First-principles data

According to LAK, Li3CrMo2O6 in C2/m (remark: not the ground state; doubtful: it includes the strain energy of another functional's geometry) has an excess enthalpy over a mechanical mixture of R-3m LiMoO2 and R-3m LiCrO2 of 28.83 meV per atom.